When GaCrSnO6 (space group No. 102) (at 600 K) is calculated with r2SCAN+U, the a-axis lattice thermal conductivity of a single 100 nm grain is 3.0 W/(m·K), the lattice thermal conductivity κ_L of an individual 100 nm crystallite along the b axis is 3.0 W/(m·K) and the intragrain lattice thermal conductivity along c for a grain size of 100 nm is 2.9 W/(m·K).